Calculations on a Zn atom (bonded to 5 O; to 4 O without the defect; 2.44 Å from the defect) at interstitial H (charge -1; as a hydroxyl; nearest metals Zn at 2.4 Å, In at 2.5 Å, In at 2.5 Å, In at 2.6 Å and In at 2.9 Å) in amorphous In-Ga-Zn-O (In:Ga:Zn = 2:3:1) with r²SCAN (remark: not checked against measurements; a learned potential made the glass; metals trap two of the electrons, and in HSE06 such forms are almost never as stable as charge +1; includes a lasting rearrangement of the glass; without the cell's charged background, about 0.2 eV higher per unit of positive charge; with the core hole its sign may differ) yield an initial-state Zn 1s binding-energy shift (relative to its element's mean in the defect-free film) of -0.05 eV and an initial-state Zn 1s binding-energy shift (relative to the same atom without the defect) of -0.33 eV. Calculations on a slab model of the tetragonal ZrO2 (110) surface (P42/nmc, free-standing, 4 cation layers) (orientation given for a 3.6 × 3.6 × 5.2 Å bulk cell, each surface carrying 2 adsorbed H2O per 26 Å²) with HSE06 on r2SCAN+rVV10 geometries (remark: the same calculation in r2SCAN+rVV10 missed its lab check) yield a surface energy (mean of both faces, relative to the crystal and free H2O at 0 K) of -0.12 J/m². Calculations on a Pb_{Ge} center in zinc-blende Ge0.5Si0.5 (modeled as ordered, uncharged defect) with r2SCAN + T-matrix and Boltzmann transport (remark: this method missed its lab check; the real, disordered material conducts heat much less well) yield a threshold defect concentration (lowering the lattice thermal conductivity at 300 K by 10%) of 8.7e+17 cm⁻³ and a threshold defect concentration (lowering the lattice thermal conductivity at 300 K by 50%) of 3.1e+19 cm⁻³. Calculations on hexagonal molybdenum monocarbide (space group P-6m2) with r²SCAN yield a bulk modulus (uniform strain with no internal relaxation) of 364 GPa. With LAK + Landauer transport, we obtain for substitutional W on Sc sites at the Σ5 (210)[001] STGB in L1₂ Al3Sc (areal solute density 2.68 atoms/nm²) (remark: the same calculation in r2SCAN missed its lab check on pure metals' clean boundaries; may not be converged) a specific resistance added to the clean boundary's of 0.69 fΩ m², a specific resistance of 2.25 fΩ m², a mean electron reflection probability of 56.4 % and a Landauer conductance per area of 0.2507 ×10¹⁵ S/m². With r2SCAN+rVV10, we obtain for a surface Ru atom (bonded to 9 Ru, and to C of the adsorbate; level with the adsorbate-free surface's top heavy atom) beside intact adsorbed CF3 on adsorbate-free Ru (0001) facet (0.99 nm⁻² coverage) a shortest bond length Ru-Ru of 2.60 Å, a longest bond length Ru-Ru of 2.72 Å and a bond length Ru-C (to the adsorbate) of 2.09 Å. Calculations on the gas-phase dissociative electron attachment e⁻ + FeCpH(CO) → FeH(CO)⁻ + Cp with B2GP-PLYP-D3(BJ)//ωB97X-D3(BJ) (remark: not checked against measurements) yield a thermochemical threshold energy at 0 K of 2.88 eV. Calculations on Rh on Al's site in alpha-Al2O3 (space group R-3c) (net spin 1 μB at charge -3 and 0 μB at charge -4) with DD-r2SCAN (remark: one charge is never the lowest (negative U); an unsure charge correction; such values missed their lab check) yield a relaxation energy (charge -3, from the geometry of charge -4) of 1.88 eV, a Huang Rhys factor (charge -3, from the geometry of charge -4) of 62, an effective phonon energy (charge -3, along the -3/-4 configuration coordinate) of 26 meV, a relaxation energy (charge -4, from the geometry of charge -3) of 1.83 eV, a Huang Rhys factor (charge -4, from the geometry of charge -3) of 51 and an effective phonon energy (charge -4, along the -3/-4 configuration coordinate) of 30 meV.